DFT results

We ran GAM on TiVO4 in I41md (remark: doubtful: it includes the strain energy of another functional's geometry) and found that its mixing energy relative to VO2 and TiO2 in the Pnnm structure is 13.64 meV per atom. When VTi3O8 in Immm, orthorhombic is calculated with SevenNet-l3i5 (machine-learned potential), the mixing energy relative to VO2 and TiO2 in the Pnnm structure is 2.365 meV per atom.